We ran HISS on Ti$_{2}$CoAl$_{5}$ in C2/m and found that its softest optical mode frequency at q = 0 (negative if unstable) is -74.84 cm-1.

When RuNi$_{2}$Pt$_{2}$Pd in P4/mmm is calculated with PET-OMat-S (machine-learned potential), the Voigt–Reuss–Hill shear modulus is 92.06 GPa, the VRH-averaged elastic modulus E is 241.3 GPa, the C11 is 349.7 GPa, the C12 is 139.3 GPa, the C13 is 171.5 GPa and the C33 is 257.9 GPa.

When PtSeS in Pm (Pm order with 50% unlike pairs) is calculated with r2SCAN+D3(BJ), the E$_{rel}$ (reference: P2/m ordering, 67% unlike pairs) is 4.674 meV atom⁻¹.

We ran DFT-LDA on MnFe$_{2}$Ni$_{8}$ in C2/m and found that its electronic DOS in a window of about ±0.4 eV centered on the Fermi energy is 1.228 states/eV per atom, its spin polarisation of the electronic states near the Fermi level is -21.98 % and its highest spin moment of any atom is 2.923 μB.